Simulation summary

Q: What does LC-ωPBE-D3(BJ)/SMD//B3LYP-D4 give for the oxidation of the Si–Ge bond in Si(GeH$_3$)$_3$-GeH$_3$ (a cluster model of SiGe) by aqueous H$_2$O$_2$ in the presence of NH$_3$ (3 extra explicit H2O, preassociated etchant at 1 mol/L, multistep oxidation) (remark: this method missed its lab check; the change with temperature is unreliable; ωB97M-V's barriers for Ge and SiGe are far above those from measured etch rates)?
A: The log10 of the Eyring rate per bond in s⁻¹ (80 °C, 1 mol/L of preassociated etchant) is -7.2.

Q: What does RPBE//r²SCAN+rVV10 give for the removal of one surface atom as H2O(g) on HCl/GeO$_2$(110) (rutile, 1.9 molecules nm⁻² adsorbed on the clean surface) (lateral cell area of 1.07 nm²) (remark: not checked against measurements; an upper bound; sensitive to the slab's thickness)?
A: The removal energy (at the easiest site found, with any ligands taken from the surface) is 2.83 eV.

Q: What does DFT (r2SCAN) give for Cd on Al's site in RhAl (Pm-3m) (remark: not checked against measurements)?
A: The solution energy (against bulk Cd and bulk Al) is 2.09 eV.

Q: What does DFT (r2SCAN) give for an Au$_{\mathrm{i}}$ center in zinc blende GaAs (F$\bar{4}$3m, cubic) (charge +1, atom: As with 4 Ga at 2.45 to 2.67 Å and 1 Au at 2.55 Å, 2.5 Å from the defect)?
A: The Bader charge of As (ground state) is -0.58 e and the change in the Bader charge of As (from the perfect crystal) is 0.09 e.

Q: What does r²SCAN+rVV10 give for Ge(110), with one H on each top Ge atom, after adsorbing 2.9 HCl per nm² (1.36 nm² cell) (remark: a rebuilt layer, which a real surface needn't reach)?
A: The number of broken back bonds in the cell is 4.

Q: What does harmonic transition-state theory on rev-vdW-DF2 give for the elementary step AlHF$_2$* + * → AlHF* + F* on Pt(111) (remark: this method missed its lab check on barriers; no saddle was found on the path)?
A: The log10 of the forward rate constant in s⁻¹ (200 °C) is 0.3, the log10 of the forward rate constant in s⁻¹ (300 °C) is 2.6, the log10 of the forward rate constant in s⁻¹ (400 °C) is 4.3, the log10 of the backward rate constant in s⁻¹ (300 °C, per site at unit coverages) is 13.1 and the log10 of the reaction probability per collision from the gas (300 °C) is -5.5.

Q: What does PBEsol ΔSCF on r²SCAN+rVV10 geometries give for a C atom (bonded to 3 H and C; one of 4 alike) of intact adsorbed SiH2(NEt2)2 on pristine p(2×2)-reconstructed Si(100) with buckled dimers (adsorbate coverage of 0.42 per nm²) (remark: its lab check passed, but had no case like this; partly dissociated, with a bond stretched by over 18%; at best metastable, as a reacted form is lower)?
A: The core-level C 1s binding energy (from the vacuum level of the adsorbate-free surface, calibrated to one measured line) is 290.02 eV.

Task: estimate the G0W0@ωB97X-D3(BJ)//ωB97X-D3(BJ) result for gaseous BCl2(OH2) (name: aquadichloroboron) (remark: not checked against measurements).
Answer: binding energy of occupied level 7 (counted from the highest, with levels of like energy grouped) 13.9 eV, binding energy of occupied level 8 (counted from the highest, with levels of like energy grouped) 15.2 eV, binding energy of occupied level 9 (counted from the highest, with levels of like energy grouped) 16.9 eV, binding energy of occupied level 10 (counted from the highest, with levels of like energy grouped) 19.6 eV, binding energy of occupied level 11 (counted from the highest, with levels of like energy grouped) 21.9 eV and binding energy of occupied level 12 (counted from the highest, with levels of like energy grouped) 24.9 eV

Task: estimate the r²SCAN-D4//ωB97X-D3(BJ) result for the gas-phase ligand exchange Ni(CH2CHCH2)Cp + BCl3 → NiCpCl + BCl2CH2CHCH2 (remark: not checked against measurements; spin-contaminated).
Answer: transition-state enthalpy at 298 K (relative to the separated reactants, singlet path, step 1 of 2) 48.3 kJ/mol

Task: estimate the DFT (r2SCAN) result for substitutional Zn on the Ti site in amorphous TiSi (site-averaged) (remark: not checked against measurements; a learned potential made the glass).
Answer: substitution energy (against bulk Zn and bulk Ti) 1.46 eV

Q: What does rev-vdW-DF2 give for NiCp(NO) adsorbed on Ni-terminated δ-Ni2Si(100) (axes b < a < c) precovered with 15.3 Si per nm² (simulation cell of 1.05 nm² in the surface plane)?
A: The shortest bond from adsorbate Ni to surface Si is 2.27 Å, the shortest bond from adsorbate N to surface Si is 1.83 Å, the shortest bond from adsorbate O to surface Si is 1.75 Å, the longest Ni-C bond length within the adsorbate is 2.17 Å, the longest C-C bond length within the adsorbate is 1.45 Å and the Ni-N bond length within the adsorbate is 1.99 Å.

Q: What does HSE06 ΔSCF on r²SCAN geometries give for the Sr$_{\mathrm{Zr}}$–Cl$_{\mathrm{O}}$ center in monoclinic ZrO$_2$ (charge +3, on the O site with 3 Zr at 2.05 to 2.16 Å, atom: Sr with 7 O at 2.24 to 2.82 Å and 1 Cl at 3.09 Å, part of the defect) (remark: such values missed their lab check, which had only other elements)?
A: The core-level Sr 3d binding-energy shift (relative to Sr on Zr's site at charge -2) is 2.50 eV.

Q: What does hybrid DFT (HSE06) give for P at the Si site with added H near the SiO$_2$/Si(001) interface, interface structure 3 (located in Si, interface 1 at a distance of 0.3 Å) (remark: one site in one model; the passivant doesn't stay bonded at the defect; not checked against measurements)?
A: The passivation reaction energy (negative if exothermic) exchanging atoms with H2 molecules (Fermi level at mid-gap of Si) is -1.13 eV.

Task: estimate the DFT (r2SCAN) result for H_i in a-In-Sn-Zn-O (In:Sn:Zn = 3:1:2) (q = +1, hydroxyl site: O coordinated by Sn (2.05 Å), Zn (2.11 Å), Zn (2.12 Å), next O 1.63 Å away from H) (remark: a learned potential made the glass; this method's wavenumbers just missed their lab check).
Answer: harmonic O-H stretch wavenumber 2911 cm-1, O-H bond length 1.006 Å and Bader charge of H 0.62 e

Q: What does PBEsol with a finer k-mesh on r²SCAN+rVV10 geometries give for an MFM capacitor at V = 0 (film: Pca21 HfO$_2$ (001), both electrodes: TiN (111) with Ti termination) (8 cation planes thick, rock-salt TiN strained to fit the film, abrupt single-domain model, polarization counted from cubic fluorite, with 1/2 O added and 1/2 H added for each outermost cation at its top interface, polarized toward the top interface) (remark: not checked against measurements; includes any change in the interface's reconstruction)?
A: The energy change from the stoichiometric interface (relative to O2 and H2 at 0 K, uncorrected) is -6.21 eV per OH added.

Q: What does hybrid DFT (HSE06) give for the Y$_{\mathrm{Al}}$–Y$_{\mathrm{Al}}$ center in wurtzite AlN (charge state -1, total spin 1/2, point group approx. Cs)?
A: The net spin on all the Al atoms is 0.24 electrons, the net spin on all the N atoms is 0.28 electrons and the net spin on all the Y atoms is 0.48 electrons.

Task: estimate the ωB97M-V/C-PCM//B3LYP-D4 result for the reaction in water in which HF and H3O⁺ jointly split the Nb–N bond of a NbO(OH)2-NHNbO(OH)2 cluster mimicking an oxidized niobium nitride surface (3 extra explicit H2O, [preassociated etchant] = 1 M, via initial coordination of the entering group to the metal) (remark: this method missed its lab check; the change with temperature is unreliable; the metal has fewer neighbors than in many solids, so may react far more easily than its film; the metal may hold too few waters; ωB97M-V's barriers on metals are below measured ones; forms with a further bridge, which can be much lower, were left out).
Answer: log10 of the Eyring rate per bond in s⁻¹ (80 °C, 1 mol/L of preassociated etchant) 8.5

Q: What does HSE06 on r²SCAN geometries give for an O atom (bonded to 1 In, 1 Ga and 1 Zn; 3.05 Å from the defect) at an O vacancy holding one H (charge -1; as H on metal; the missing O was bonded to 1 In, 2 Ga and 1 Zn; nearest metals In at 1.6 Å, Ga at 2.0 Å, Ga at 2.1 Å, Zn at 2.7 Å and Ga at 3.5 Å) in amorphous oxide with a metal composition of In:Ga:Zn = 2:3:1 (remark: such values missed their lab check; a learned potential made the glass; it may ionize in a larger cell; metals trap two of the electrons, and in HSE06 such forms are almost never as stable as charge +1)?
A: The quadrupole coupling C_Q of ¹⁷O is 4.77 MHz.

Task: estimate the r²SCAN+rVV10 result for the reaction Si-O + CH3OH → Si-OCH3 + H-O of one molecule with one Si-O bond in amorphous silicon oxycarbide with 9% C and no H (modelled as Si42C10O64) (at one 1.66 Å bond picked as typical, with the attacked Si bonded to 3 O and 1 C, and the leaving O to 2 Si at an angle of 129° to the bond, with the molecule beside it, before it reacts) (remark: the glass is a bond-switching model).
Answer: Bader charge of the attacked Si 3.14 e, Bader charge of the leaving O -1.63 e, Bader charge of the molecule's O -1.19 e and Bader charge of the transferred H 0.62 e

Task: estimate the ωB97M-V/C-PCM//B3LYP-D4 result for Si nitride Si-N scission by NH$_3$ (Si(NH$_2$)$_3$-NH$_2$ cluster, aqueous phase) (3 additional explicit water molecules, 1 M etchant, associative mechanism) (remark: this method missed its lab check).
Answer: Gibbs energy of the third intermediate relative to the separated reactants (adduct, 25 °C) 68.4 kJ/mol and Gibbs energy of the product complex relative to the separated reactants (25 °C) 18.5 kJ/mol

Q: What does hybrid DFT (HSE06) give for an O vacancy with added 2 H near the interface of amorphous HfO2 on amorphous SiO2 (5.5 Å into the amorphous SiO2 from interface 1) (remark: one site in one model; shallow levels aren't counted; the passivant doesn't stay bonded at the defect; its depth differs with its charge)?
A: The stable charge with the Fermi level at the VBM of amorphous HfO2 is 4 e and the stable charge with the Fermi level at the CBM of amorphous HfO2 is 0.00 e.

Task: estimate the r²SCAN on r²SCAN+rVV10 geometries result for an isolated slab with 8 metal-atom layers built from bulk P21/c Hf$_{0.5}$Zr$_{0.5}$O$_2$ in the (110) orientation (alternating Hf and Zr planes, 3 HF adsorbed per 38 Å² cell on each surface) (remark: not checked against measurements).
Answer: surface energy (mean of both faces, relative to the crystal and free HF at 0 K) -0.97 J/m², energy relative to the bulk monoclinic (P21/c) phase and free HF at 0 K -289.5 meV per cation, energy of the crystal that it was cut from relative to the bulk monoclinic (P21/c) phase 0.3 meV per cation and energy change from the bare film (per HF taken up, negative if favorable) -2.025 eV

Task: estimate the harmonic transition-state theory on r²SCAN+rVV10//rev-vdW-DF2 result for the Pt(CH$_3$)$_2$(CO)$_2$* → Pt(CH$_2$)(CH$_3$)(CO)$_2$* + H* step on PtSi(011) with Si termination, axes b < a < c, and 5.7 Cl per nm² preadsorbed (simulation cell of 1.58 nm² in the surface plane) (remark: the same calculation in rev-vdW-DF2 missed its lab check on clean surfaces' barriers; the surface itself rearranges; may be too fast, as any rise to the separated fragments isn't counted).
Answer: log10 of the forward rate constant in s⁻¹ (200 °C) -5.0, log10 of the forward rate constant in s⁻¹ (300 °C) -2.1, log10 of the forward rate constant in s⁻¹ (400 °C) -0.1 and log10 of the reaction probability per collision from the gas (300 °C, if the layer doesn't block it) -15.6

Q: What does DFT (r2SCAN) give for Al on Ti's site next to Y on Ti's site in anatase TiO2 (I41/amd) (charge -2, atom: Al with 6 O at 1.85 to 1.94 Å, part of the defect)?
A: The Bader charge of Al (ground state) is 2.52 e.

Task: estimate the r²SCAN-D4//ωB97X-D3(BJ) result for the product complex of the gas-phase ligand exchange Ir(CH2CHCHCH2)Cp + Al(CH3)3 → Ir(CH2CHCHCH2)(CH3) + Al(CH3)2Cp (calculated as a singlet) (remark: not checked against measurements).
Answer: enthalpy at 298 K relative to the separated reactants 1.2 kJ/mol

Task: estimate the HSE06-D3(BJ)//r²SCAN+rVV10 result for the etch step (*Ge)(*Si)Si(OH)2 + H2O(g) + H2O(g) → (*Ge)Si(OH)3 + *SiH + H2O(g) (H2O breaking the Si-Si back bond, with a second H2O as the proton's relay; once the site has reacted with 1 H2O) on H-terminated Si$_{0.5}$Ge$_{0.5}$(100)-(2×1) with one H per dimer atom (the Si atom with initial neighbours O 1.64 Å, O 1.65 Å, Si 2.36 Å, Ge 2.41 Å, cleaving its 2.36 Å bond, 1.22 nm² slab cell) (remark: its k-points omit Γ, so the gap may be too wide; one random arrangement of the alloy).
Answer: theoretical gap of the thin slab with its surface states (before the step) 2.10 eV, highest occupied level of the slab (before the step, relative to vacuum) -5.18 eV and lowest unoccupied level of the slab (before the step, relative to vacuum) -3.08 eV

Q: What does DFT (r2SCAN) give for a Ga atom (bonded to 4 O; 3.57 Å from the defect) at interstitial H (charge +1; as a hydroxyl; nearest metals Ga at 2.3 Å, In at 2.8 Å, Ga at 3.0 Å, Zn at 3.1 Å and Ga at 3.2 Å) in amorphous oxide with a metal composition of In:Ga:Zn = 1:4:1 (remark: such values missed their lab check; a learned potential made the glass; includes a lasting rearrangement of the glass)?
A: The quadrupole coupling C_Q of ⁷¹Ga is 16.8 MHz and the field-gradient asymmetry η is 0.65.

Q: What does DFT (r2SCAN) give for a Ga atom (neighbours O at 1.81, 1.85 and 1.93 Å; H at 1.66 Å; nearest metal In at 3.16 Å; 1.66 Å from the defect) at an O vacancy holding one H (charge +1; as H on metal; the missing O was bonded to 2 In, 1 Ga and 1 Zn; nearest metals Ga at 1.9 Å, Zn at 2.1 Å, In at 2.3 Å, In at 2.7 Å and In at 3.2 Å) in amorphous oxide with a metal composition of In:Ga:Zn = 3:2:1 (remark: not checked against measurements; a learned potential made the glass; without the cell's charged background, about 0.2 eV higher per unit of positive charge; with the core hole its sign may differ)?
A: The initial-state Ga 1s binding-energy shift (relative to its element's mean in the defect-free film) is 0.40 eV and the initial-state Ga 1s binding-energy shift (relative to the same atom without the defect) is 0.39 eV.

Task: estimate the DD-RSH-CAM result for a Ca$_{\mathrm{Si}}$ center in Si$_2$CN$_4$ (Aea2, orthorhombic).
Answer: distance from the Ca atom to its nearest neighbour, N (charge -1) 2.24 Å, displacement of the Ca atom from the lattice site (charge -1) 0.97 Å, distance from the Ca atom to its nearest neighbour, N (charge -2) 2.23 Å and displacement of the Ca atom from the lattice site (charge -2) 0.73 Å

Task: estimate the ωB97M-V/SMD//B3LYP-D4 result for SiH$_2$(SiH$_3$)-H + H$_3$O⁺ (aq), acid hydrolysis of the Si-H bond (Si cluster) (direct mechanism with no adduct intermediate, 3 additional explicit waters, etchant concentration 1 mol/L) (remark: this method missed its lab check; the change with temperature is unreliable; probably too high, as the hydronium must stay beside the bond).
Answer: Gibbs energy barrier at 80 °C (largest rise from the reactants or any minimum reached first) 143.9 kJ/mol, log10 of the Eyring rate per bond in s⁻¹ (80 °C, 1 mol/L of etchant) -8.4, Gibbs energy barrier at 160 °C (largest rise from the reactants or any minimum reached first) 158.1 kJ/mol and log10 of the Eyring rate per bond in s⁻¹ (160 °C, 1 mol/L of etchant) -6.1

Q: What does DFT (r2SCAN) give for Re on Mg's site in MgO (Fm-3m) (net spin 2 μB at charge +1 and 1 μB at charge 0)?
A: The mass-weighted displacement ΔQ between the charge states (+1/0) is 1.08 amu^½ Å and the largest displacement of an atom between the charge states (+1/0) is 0.10 Å.

Q: What does PBEsol + non-self-consistent spin-orbit coupling on rescaled r²SCAN geometries give for a free-standing 1.93 nm thick (111) film of TaC (Fm-3m) (15 atomic layers, both faces Ta-terminated, 300 K, current along [10-1]) (remark: not checked against measurements)?
A: The ballistic conductance per width is 13.7 G₀/nm, the ballistic conductance per cross-sectional area is 0.551 ×10¹⁵ S/m², the ratio to the bulk's ballistic conductance per area is 0.510 and the ratio to the bulk's conductivity (at the same constant relaxation time) is 0.257.